Mg solute at the Σ19 (116)/[11̄0] symmetrical tilt grain boundary of bcc Mo, most energetically favourable site, 1 impurity atom per 0.61 nm² | r2SCAN | nearest Mo neighbor distance of the Mg solute: 2.72 Å | Bader charge on the Mg solute atom: 1.56 e | volume of the Voronoi polyhedron around the Mg solute: 20.6 Å^3